Computed values

r²SCAN gives a Zn atom (neighbours O at 1.91, 1.96 and 2.07 Å; H at 1.59 Å; nearest metal Zn at 2.85 Å; 1.59 Å from the defect) at an O vacancy holding one H (charge -1; as H on metal; the missing O was bonded to 1 Ga and 2 Zn; nearest metals Zn at 1.6 Å, Ga at 1.7 Å, Zn at 2.1 Å, Zn at 2.8 Å and Zn at 3.7 Å) in underdense amorphous InGaZnO4 of density 5.24 g/cm³ (remark: such values missed their lab check; a learned potential made the glass; it may ionize in a larger cell; metals trap two of the electrons, and in HSE06 such forms are almost never as stable as charge +1) a quadrupole coupling C_Q of ⁶⁷Zn of 21.2 MHz and a field-gradient asymmetry η of 0.09.